First-principles data

r2SCAN+U predicts that 2H-copper gallium oxide has a density of 6.28 g/cm³ and an energy above competing phases of -27 meV/atom. Measurements on CuGaO2 (R-3m) find a density of 6.034 g/cm³ (X-ray).
r2SCAN gives BiInHf2O8 [P2] a density of 8.82 g/cm³ and a cohesive energy of 5.87 eV/atom.
r2SCAN gives AlSrGeN$_3$ [P2$_1$] a density of 4.81 g/cm³, an energy above competing phases of 0 meV/atom and a cohesive energy of 4.96 eV/atom.
r2SCAN gives CaF2-type nickel disilicide a density of 4.89 g/cm³, an energy above competing phases of -30 meV/atom, a cohesive energy of 5.01 eV/atom and a states at Fermi level of 0.27 per eV per atom. As measured, NiSi2 (Fm-3m) has a density of 4.83 g/cm³.
r2SCAN predicts that rock-salt InAs [Fm-3m] has a density of 6.86 g/cm³, an energy above competing phases of 241 meV/atom, a cohesive energy of 2.78 eV/atom and a states at Fermi level of 0.58 per eV per atom. When InAs (F-43m) is measured, the cohesive energy is 3.1 eV per atom (298 K). When InAs (zincblende, F-43m) is measured, the density is 5.7 g/cm³ (298 K).
r2SCAN gives Cs2RbAgGe9 [P4] a density of 3.87 g/cm³ and a cohesive energy of 3.15 eV/atom.
PBEsol predicts that VGa$_2$LiN$_4$ [Pmn2$_1$] has a density of 4.71 g/cm³ and an energy above competing phases of 88 meV/atom.
r2SCAN predicts that Cr$_3$VTaTi [R3m] has a density of 8.76 g/cm³, an energy above competing phases of 42 meV/atom, a cohesive energy of 4.64 eV/atom and a states at Fermi level of 0.45 per eV per atom.